Relaxed structures from a DFT study of Cu on Zn's site at the Se core of the 30° Shockley partial in ZnSe (F-43m)

They can include metastable forms and reference structures, such as a clean host or a free molecule. Learned potentials proposed many of the starting structures, and made any amorphous part.

The defect in the dipole's cell (CuSe288Zn287, net moment 1 μB), relaxed in r2SCAN:
576
Lattice="21.4935 -19.6491 0.9503 20.2659 19.6491 -1.1305 0 0 16.0278" pbc="T T T"
Se 11.005 9.368 -0.54
Zn 27.236 10.264 -0.517
Se 27.233 12.69 -0.477
Se 15.681 6.102 -0.383
Zn 24.953 6.979 -0.409
Se 17.984 9.381 -0.377
Se 24.936 9.416 -0.426
Zn 13.327 10.173 -0.44
Zn 20.297 10.209 -0.374
Se 13.354 12.652 -0.435
Se 20.312 12.662 -0.351
Zn 15.684 13.457 -0.362
Zn 22.63 13.502 -0.381
Zn 22.72 3.689 -0.267
Se 22.662 6.134 -0.348
Zn 17.991 6.921 -0.347
Se 22.665 15.949 -0.311
Zn 18.074 16.757 -0.266
Se 25.248 -0.424 -0.068
Zn 20.612 0.409 -0.082
Zn 27.49 0.466 -0.091
Se 23.12 -3.682 0.094
Zn 18.453 -2.867 0.085
Zn 25.427 -2.883 0.122
Se 27.865 -6.951 0.249
Se 16.168 -3.695 0.15
Se 30.203 -3.63 0.232
Se 13.922 -6.972 0.339
Zn 30.186 -6.137 0.324
Zn 11.543 -2.898 0.296
Zn 9.286 -6.149 0.551
Se 9.264 -3.736 0.629
Zn 32.555 -2.919 0.575
Se 37.229 -3.725 0.663
Zn 4.724 -2.848 0.756
Se 39.686 -0.429 0.81
Se 4.797 -0.4 0.873
Se 32.767 -0.42 0.857
Zn 37.411 0.414 0.86
Zn 2.534 0.43 0.963
Zn 9.4 0.284 1.082
Se 37.578 2.862 1.062
Zn 5.117 3.68 1.194
Zn 33.081 3.796 1.205
Se 33.064 6.21 1.275
Zn 30.741 0.67 1.404
Se 9.816 2.76 1.355
Zn 7.52 6.886 1.389
Se 30.752 3.034 1.454
Se 12.163 6.038 1.529
Zn 28.409 7.035 1.462
Se 28.406 9.456 1.474
Zn 26.084 13.516 1.541
Zn 12.17 3.528 1.58
Se 26.129 6.161 1.591
Zn 14.474 6.878 1.608
Se 14.491 9.357 1.571
Se 21.463 9.395 1.628
Zn 16.809 10.179 1.623
Zn 23.77 10.232 1.585
Se 16.837 12.645 1.641
Se 23.772 12.673 1.614
Se 16.944 2.846 1.717
Se 23.897 2.858 1.745
Zn 19.24 3.666 1.742
Zn 26.157 3.728 1.664
Se 19.181 6.12 1.663
Zn 21.483 6.946 1.653
Zn 19.16 13.474 1.658
Se 19.209 15.932 1.729
Zn 21.538 16.777 1.707
Se 14.848 -0.429 1.942
Se 21.788 -0.42 1.936
Se 28.708 -0.409 1.937
Zn 17.121 0.396 1.904
Zn 24.064 0.415 1.918
Se 24.246 -16.764 2.109
Zn 19.639 -15.945 2.136
Se 19.632 -3.683 2.099
Se 26.64 -3.676 2.147
Zn 14.97 -2.869 2.136
Zn 21.929 -2.871 2.085
Se 19.7 -13.494 2.211
Se 26.657 -13.501 2.223
Zn 22.026 -12.673 2.19
Se 22.041 -10.215 2.212
Zn 24.364 -9.41 2.226
Se 17.386 -6.949 2.233
Se 24.355 -6.944 2.191
Zn 26.675 -6.153 2.236
Zn 19.69 -6.132 2.181
Zn 28.961 -2.898 2.192
Zn 15.123 -12.642 2.297
Se 29.018 -10.269 2.313
Se 15.104 -10.212 2.334
Zn 17.415 -9.39 2.252
Se 31.352 -6.96 2.347
Zn 12.749 -6.142 2.342
Se 12.704 -3.723 2.296
Zn 31.337 -9.453 2.398
Zn 10.458 -9.385 2.487
Se 10.444 -6.965 2.538
Zn 33.688 -6.188 2.513
Se 33.733 -3.704 2.581
Zn 8.133 -2.818 2.644
Se 5.827 -3.706 2.744
Zn 36.087 -2.907 2.67
Se 36.231 -0.438 2.849
Zn 40.855 0.418 2.825
Zn 6.016 0.37 2.878
Zn 33.99 0.461 2.883
Se 8.225 -0.461 3.013
Se 1.373 -0.414 2.957
Zn 36.475 3.716 3.078
Se 6.26 2.844 3.195
Se 34.148 2.888 3.188
Zn 31.909 7.029 3.296
Zn 8.662 3.501 3.372
Se 8.67 6.03 3.401
Zn 29.552 3.83 3.474
Se 29.589 6.237 3.452
Zn 10.987 6.868 3.51
Se 11.003 9.363 3.464
Zn 27.237 10.265 3.491
Se 27.236 12.69 3.53
Se 13.431 2.799 3.626
Se 15.685 6.104 3.623
Zn 24.953 6.979 3.598
Se 17.985 9.382 3.629
Se 24.936 9.416 3.581
Zn 13.325 10.171 3.565
Zn 20.299 10.209 3.633
Se 13.353 12.651 3.571
Zn 15.684 13.457 3.644
Zn 22.63 13.501 3.627
Se 27.333 2.89 3.672
Zn 15.723 3.638 3.698
Zn 22.718 3.687 3.739
Se 22.662 6.133 3.659
Zn 17.995 6.922 3.659
Se 20.313 12.662 3.657
Se 22.666 15.948 3.699
Zn 18.074 16.757 3.741
Se 20.434 2.854 3.76
Se 11.443 -0.513 3.865
Se 18.313 -0.417 3.926
Se 25.249 -0.425 3.939
Zn 20.596 0.407 3.917
Zn 27.491 0.466 3.915
Zn 13.651 0.328 3.968
Se 20.765 -16.777 4.131
Zn 23.103 -15.948 4.115
Se 16.153 -3.685 4.149
Se 23.121 -3.683 4.102
Zn 18.441 -2.863 4.089
Zn 25.428 -2.884 4.129
Se 23.17 -13.488 4.19
Zn 18.565 -12.665 4.223
Zn 25.505 -12.684 4.221
Se 25.527 -10.215 4.235
Zn 20.883 -9.401 4.216
Se 20.863 -6.947 4.188
Zn 16.211 -6.124 4.235
Zn 23.175 -6.142 4.187
Se 30.204 -3.629 4.239
Se 16.245 -13.492 4.288
Se 18.567 -10.217 4.25
Zn 13.942 -9.389 4.346
Zn 27.86 -9.429 4.298
Se 13.914 -6.961 4.341
Se 27.864 -6.945 4.254
Zn 30.187 -6.135 4.331
Zn 11.56 -2.848 4.335
Se 11.626 -10.199 4.474
Zn 9.286 -6.13 4.562
Se 9.27 -3.722 4.627
Zn 32.555 -2.918 4.582
Se 37.229 -3.725 4.669
Zn 4.725 -2.849 4.768
Se 39.686 -0.429 4.818
Se 4.805 -0.401 4.892
Se 32.767 -0.42 4.864
Zn 37.411 0.413 4.867
Zn 2.54 0.428 4.973
Se 37.579 2.862 5.069
Zn 5.11 3.68 5.184
Zn 33.08 3.798 5.212
Se 33.064 6.212 5.282
Zn 30.741 0.671 5.412
Se 9.894 2.767 5.432
Zn 7.511 6.907 5.37
Se 30.752 3.036 5.461
Se 12.182 6.086 5.537
Zn 28.41 7.035 5.469
Se 28.406 9.456 5.481
Zn 26.093 13.522 5.547
Zn 12.202 3.603 5.582
Se 26.13 6.161 5.597
Zn 14.497 6.9 5.615
Se 14.498 9.373 5.578
Se 21.467 9.399 5.635
Zn 16.817 10.187 5.63
Zn 23.773 10.237 5.592
Se 16.84 12.652 5.648
Se 23.779 12.679 5.621
Se 16.949 2.851 5.725
Zn 19.244 3.671 5.75
Zn 26.158 3.728 5.67
Se 19.183 6.124 5.671
Zn 21.485 6.95 5.661
Zn 19.163 13.478 5.665
Se 19.21 15.934 5.736
Zn 21.538 16.779 5.714
Zn 10.255 0.281 5.769
Se 23.897 2.859 5.751
Se 21.783 -0.418 5.935
Se 28.709 -0.408 5.945
Zn 17.146 0.403 5.923
Zn 24.061 0.415 5.921
Se 14.881 -0.429 5.979
Se 24.243 -16.765 6.115
Zn 19.64 -15.946 6.143
Se 19.627 -3.681 6.1
Zn 21.926 -2.87 6.089
Se 19.701 -13.494 6.218
Se 26.654 -13.499 6.224
Zn 22.027 -12.673 6.198
Se 22.042 -10.215 6.219
Zn 24.365 -9.41 6.235
Se 17.383 -6.946 6.235
Se 24.356 -6.945 6.199
Zn 26.676 -6.154 6.245
Zn 19.688 -6.13 6.186
Se 26.64 -3.677 6.155
Zn 14.982 -2.867 6.157
Zn 28.961 -2.898 6.2
Zn 15.121 -12.638 6.303
Se 29.016 -10.256 6.312
Se 15.101 -10.207 6.34
Zn 17.413 -9.388 6.257
Se 12.715 -3.728 6.312
Zn 31.34 -9.453 6.404
Se 31.354 -6.959 6.354
Zn 12.752 -6.147 6.357
Zn 10.458 -9.386 6.494
Se 10.445 -6.966 6.542
Zn 33.689 -6.187 6.52
Se 33.733 -3.703 6.587
Zn 8.165 -2.853 6.664
Zn 36.088 -2.907 6.676
Se 5.844 -3.695 6.752
Zn 40.855 0.418 6.832
Se 8.217 -0.434 6.947
Se 36.232 -0.438 6.856
Zn 5.983 0.444 6.887
Zn 33.99 0.461 6.89
Se 1.373 -0.412 6.965
Zn 36.475 3.717 7.084
Se 6.272 2.887 7.192
Se 34.148 2.888 7.194
Zn 31.909 7.031 7.304
Zn 8.669 3.622 7.364
Se 8.664 6.104 7.395
Zn 29.552 3.831 7.481
Se 29.589 6.238 7.459
Zn 10.998 6.883 7.527
Se 11.007 9.375 7.475
Zn 27.239 10.268 7.498
Se 27.238 12.694 7.538
Se 13.444 2.832 7.632
Se 15.689 6.113 7.633
Zn 24.955 6.981 7.605
Se 17.988 9.386 7.637
Se 24.938 9.418 7.588
Zn 13.329 10.178 7.575
Zn 20.301 10.212 7.641
Se 13.355 12.655 7.579
Zn 22.633 13.504 7.634
Se 27.333 2.892 7.679
Zn 15.746 3.651 7.712
Zn 22.722 3.69 7.746
Se 22.664 6.136 7.666
Zn 17.999 6.928 7.669
Se 20.315 12.665 7.664
Zn 15.686 13.459 7.653
Se 22.67 15.951 7.704
Zn 18.075 16.758 7.748
Se 20.438 2.857 7.767
Se 18.334 -0.417 7.938
Se 25.246 -0.423 7.944
Zn 20.611 0.41 7.927
Zn 27.489 0.467 7.921
Se 11.456 -0.461 7.953
Zn 13.696 0.395 7.972
Se 20.767 -16.777 8.139
Zn 23.105 -15.948 8.124
Se 23.119 -3.681 8.107
Zn 18.45 -2.864 8.097
Zn 25.427 -2.882 8.135
Se 23.173 -13.489 8.198
Zn 18.565 -12.664 8.228
Zn 25.51 -12.688 8.229
Se 25.529 -10.218 8.243
Zn 20.882 -9.399 8.222
Se 20.862 -6.946 8.193
Zn 16.214 -6.129 8.243
Zn 23.173 -6.14 8.193
Se 16.164 -3.69 8.161
Se 30.204 -3.63 8.246
Se 16.245 -13.491 8.293
Se 18.567 -10.216 8.255
Zn 27.863 -9.436 8.31
Se 27.865 -6.95 8.262
Zn 30.187 -6.136 8.338
Zn 11.546 -2.86 8.312
Zn 13.941 -9.388 8.356
Se 13.916 -6.959 8.355
Se 11.625 -10.196 8.482
Zn 9.291 -6.14 8.567
Se 9.274 -3.726 8.645
Zn 32.555 -2.918 8.589
Se 37.231 -3.723 8.677
Zn 4.73 -2.846 8.774
Se 39.687 -0.429 8.825
Se 4.817 -0.398 8.889
Se 32.766 -0.42 8.871
Zn 37.411 0.414 8.874
Zn 2.549 0.429 8.977
Zn 9.409 0.292 9.1
Se 37.579 2.862 9.075
Zn 5.12 3.677 9.206
Zn 33.08 3.797 9.219
Se 33.065 6.211 9.288
Zn 30.74 0.671 9.418
Se 9.813 2.772 9.377
Zn 7.516 6.896 9.408
Se 30.752 3.035 9.468
Se 12.164 6.045 9.546
Zn 28.411 7.039 9.476
Se 28.408 9.461 9.489
Zn 12.17 3.535 9.598
Se 26.131 6.164 9.605
Zn 14.476 6.882 9.623
Se 14.492 9.361 9.585
Se 21.467 9.399 9.642
Zn 16.811 10.182 9.637
Zn 23.773 10.236 9.599
Se 23.777 12.677 9.628
Zn 26.089 13.521 9.556
Se 16.956 2.853 9.736
Zn 26.159 3.73 9.678
Se 19.186 6.125 9.678
Zn 21.488 6.951 9.668
Se 16.839 12.648 9.656
Zn 19.162 13.476 9.672
Se 19.211 15.934 9.743
Zn 21.541 16.778 9.72
Se 23.899 2.86 9.759
Zn 19.25 3.672 9.759
Se 21.789 -0.418 9.946
Zn 17.155 0.404 9.926
Zn 24.065 0.417 9.93
Se 14.891 -0.426 9.973
Se 28.707 -0.408 9.951
Se 24.249 -16.765 10.121
Zn 19.639 -15.945 10.149
Se 19.632 -3.682 10.109
Zn 21.929 -2.869 10.098
Se 19.7 -13.494 10.224
Se 26.657 -13.502 10.236
Zn 22.026 -12.672 10.204
Se 22.041 -10.214 10.225
Zn 24.364 -9.409 10.24
Se 17.386 -6.948 10.243
Se 24.355 -6.943 10.205
Zn 26.675 -6.153 10.25
Zn 19.69 -6.131 10.194
Se 26.639 -3.676 10.16
Zn 14.976 -2.868 10.155
Zn 28.961 -2.898 10.206
Zn 15.123 -12.641 10.309
Se 29.017 -10.261 10.328
Se 15.104 -10.211 10.345
Zn 17.416 -9.389 10.265
Se 12.701 -3.697 10.318
Zn 31.338 -9.45 10.414
Se 31.353 -6.957 10.362
Zn 12.746 -6.119 10.361
Zn 10.46 -9.377 10.502
Zn 33.688 -6.186 10.528
Se 10.446 -6.956 10.555
Se 33.733 -3.703 10.595
Zn 36.087 -2.906 10.684
Zn 8.145 -2.815 10.666
Se 5.837 -3.7 10.761
Zn 40.858 0.418 10.837
Se 36.231 -0.438 10.863
Zn 6.038 0.373 10.899
Zn 33.989 0.462 10.897
Se 8.254 -0.456 11.039
Se 1.378 -0.412 10.968
Zn 36.475 3.716 11.091
Se 6.261 2.847 11.207
Se 34.148 2.888 11.201
Zn 31.91 7.029 11.31
Zn 8.665 3.509 11.408
Se 8.667 6.038 11.413
Zn 29.552 3.831 11.487
Se 29.589 6.238 11.466
Zn 10.984 6.868 11.529
Se 11.003 9.363 11.479
Zn 27.24 10.271 11.505
Se 27.242 12.697 11.545
Se 13.436 2.808 11.639
Se 15.686 6.109 11.637
Zn 24.955 6.982 11.612
Se 17.986 9.384 11.643
Se 24.939 9.42 11.596
Zn 13.325 10.171 11.58
Zn 20.3 10.211 11.647
Se 13.353 12.651 11.585
Zn 22.632 13.503 11.641
Se 27.333 2.891 11.686
Zn 15.726 3.645 11.713
Se 22.665 6.136 11.674
Zn 17.996 6.925 11.674
Se 20.314 12.664 11.671
Zn 15.684 13.457 11.659
Se 22.668 15.95 11.713
Se 20.439 2.857 11.776
Zn 22.722 3.691 11.754
Zn 18.074 16.758 11.754
Se 18.331 -0.416 11.948
Zn 20.61 0.409 11.935
Zn 27.491 0.467 11.929
Se 11.486 -0.462 12.001
Se 25.249 -0.424 11.952
Zn 13.699 0.345 11.981
Se 20.766 -16.777 12.144
Zn 23.104 -15.948 12.127
Se 23.121 -3.682 12.115
Zn 18.447 -2.864 12.103
Zn 25.428 -2.883 12.143
Se 23.17 -13.488 12.204
Zn 18.565 -12.665 12.236
Zn 25.505 -12.684 12.233
Se 25.527 -10.214 12.249
Zn 20.883 -9.4 12.23
Se 20.863 -6.947 12.2
Zn 16.215 -6.127 12.248
Zn 23.175 -6.141 12.201
Se 16.16 -3.689 12.163
Se 16.245 -13.492 12.3
Se 18.568 -10.217 12.263
Zn 27.859 -9.427 12.315
Se 13.917 -6.962 12.349
Se 27.863 -6.943 12.268
Zn 30.187 -6.134 12.346
Se 30.203 -3.628 12.253
Zn 13.943 -9.39 12.357
Zn 11.577 -2.812 12.37
Se 11.626 -10.198 12.487
Zn 9.291 -6.115 12.58
Se 9.285 -3.706 12.649
Zn 32.555 -2.918 12.596
Se 37.229 -3.725 12.683
Zn 4.727 -2.847 12.783
Se 39.687 -0.429 12.829
Se 4.81 -0.398 12.904
Se 32.767 -0.42 12.879
Zn 37.411 0.414 12.88
Zn 2.543 0.429 12.984
Se 37.579 2.862 13.082
Zn 5.107 3.682 13.194
Zn 33.08 3.797 13.226
Se 33.064 6.211 13.295
Zn 30.741 0.671 13.426
Se 9.862 2.691 13.419
Zn 7.513 6.905 13.387
Se 30.752 3.035 13.475
Se 12.171 6.061 13.549
Zn 28.41 7.035 13.483
Se 28.406 9.456 13.495
Zn 12.148 3.562 13.583
Se 26.13 6.162 13.612
Zn 14.483 6.887 13.628
Se 14.494 9.364 13.592
Se 21.467 9.4 13.649
Zn 16.812 10.183 13.644
Zn 23.774 10.239 13.605
Se 23.781 12.681 13.635
Zn 26.094 13.528 13.56
Se 16.949 2.85 13.739
Zn 26.159 3.728 13.685
Se 19.183 6.124 13.685
Zn 21.485 6.951 13.675
Se 16.838 12.648 13.662
Zn 19.161 13.476 13.679
Se 19.208 15.933 13.75
Zn 21.536 16.779 13.727
Cu 10.183 0.195 13.824
Se 23.898 2.859 13.767
Zn 19.244 3.671 13.764
Zn 17.163 0.404 13.944
Zn 24.064 0.415 13.938
Se 14.905 -0.437 13.995
Se 21.788 -0.419 13.955
Se 28.708 -0.408 13.959
Se 24.241 -16.765 14.128
Se 19.631 -3.683 14.115
Zn 21.928 -2.87 14.104
Zn 19.64 -15.946 14.157
Se 19.701 -13.494 14.232
Se 26.654 -13.498 14.237
Zn 22.027 -12.673 14.212
Se 22.042 -10.215 14.233
Zn 24.365 -9.41 14.249
Se 17.385 -6.949 14.249
Se 24.355 -6.945 14.213
Zn 19.69 -6.132 14.2
Se 26.64 -3.677 14.169
Zn 14.99 -2.876 14.172
Zn 28.961 -2.898 14.214
Zn 15.122 -12.64 14.315
Se 29.016 -10.256 14.327
Zn 17.414 -9.39 14.271
Zn 26.676 -6.154 14.26
Se 12.728 -3.745 14.327
Se 15.103 -10.21 14.351
Zn 31.339 -9.454 14.419
Se 31.353 -6.959 14.368
Zn 12.757 -6.161 14.369
Zn 10.458 -9.388 14.507
Zn 33.688 -6.188 14.534
Se 10.447 -6.969 14.556
Se 33.733 -3.704 14.601
Zn 36.088 -2.907 14.69
Zn 8.171 -2.828 14.679
Se 5.85 -3.688 14.766
Zn 40.853 0.418 14.844
Se 36.232 -0.438 14.87
Zn 5.965 0.461 14.908
Zn 33.99 0.461 14.904
Se 1.37 -0.412 14.974
Se 8.193 -0.413 14.991
Zn 36.475 3.717 15.098
Se 6.264 2.896 15.207
Se 34.148 2.888 15.208
Zn 8.68 3.596 15.342
Zn 31.909 7.028 15.318
Se 8.664 6.086 15.407
Zn 29.552 3.829 15.495
Se 29.588 6.236 15.473
Zn 10.995 6.874 15.535
Se 13.422 2.813 15.634
Se 27.333 2.89 15.694
Zn 15.726 3.637 15.72
Se 20.436 2.855 15.781
Se 11.408 -0.512 15.887
Zn 13.656 0.373 15.943
Se 18.335 -0.42 15.961
Zn 23.104 -15.947 16.138
Se 20.765 -16.777 16.153
Se 23.172 -13.488 16.212
Zn 18.565 -12.665 16.243
Zn 25.51 -12.689 16.242
Zn 20.882 -9.4 16.236
Se 20.861 -6.947 16.208
Zn 23.173 -6.141 16.208
Se 16.244 -13.492 16.307
Se 18.566 -10.217 16.27
Se 25.529 -10.219 16.257
Zn 27.863 -9.438 16.325
Zn 16.217 -6.133 16.258
Zn 13.944 -9.398 16.368
Se 11.625 -10.2 16.495
